Task: estimate the HSEsol result for Cl4 Hf2 Se1 Te3 (space group Cm) (fixed Hf2Te3SCl4 cell).
Answer: calculated energy gap 0.97 eV

Task: estimate the PBEsol result for Al5 Co1 Pt1 Ta1 (space group Pmm2) (fixed TaCoNiAl5 cell).
Answer: K_0 185 GPa

Q: What does r2SCAN give for Co1 Ni1 Zn1 Zr1 (space group F222)?
A: The first-shell Co bond distance (max.) is 2.615 angstrom.

Q: What does optB88-vdW give for Cu3AsTe4 (space group I-42m) (+1.5% shear strain between [110] and [001])?
A: The electronic DOS in a window of about ±0.2 eV centered on the Fermi energy is 0.494 states/eV per atom, the strain energy per atom is 0.294 meV/atom and the shear stress component is 0.323 GPa.

Q: What does PBEsol give for Mn1 Pb4 Se2 Te3 (space group I4mm) (remark: not the ground state)?
A: The cell volume per atom is 29.6 Å3/atom.

Task: estimate the r2SCAN+D3(BJ) result for CH3N3O2S (space group P-1).
Answer: calculated energy gap 4.51 eV

Task: estimate the PET-OMat-S (machine-learned potential) result for Co6 Ge4 Si2 Zr1 (space group P-6m2).
Answer: wavenumber of the lowest-lying optical phonon at the Brillouin zone centre (negative if imaginary) -80.64 cm⁻¹

Task: estimate the r2SCAN result for Ti2NbMn3 (space group P4/mmm) (-0.75% uniaxial strain along [001]) (remark: doubtful: the k-mesh, or the interpolation on it, may be too coarse).
Answer: electronic DOS in a window of about ±0.2 eV centered on the Fermi energy 0.909 states/eV per atom